Q: What does DFT (r2SCAN) give for a Si dangling bond (backed by three Si, a model of the Pb1 centre) near the interface of SiO<sub>2</sub>/Si(001) (model 3) (1.0 Å into the Si from interface 1, total charge -1, reaction: Si-H → bare Si + H in a nearby bond) (remark: one path at one site in one model; the bonds that change differ from those named; the same calculation in HSE06 missed its lab check)?
A: The energy of the transition state relative to the neutral passivated site alone and an electron at the conduction edge of Si is 2.49 eV and the energy of the final state relative to the neutral passivated site alone and an electron at the conduction edge of Si is 2.26 eV.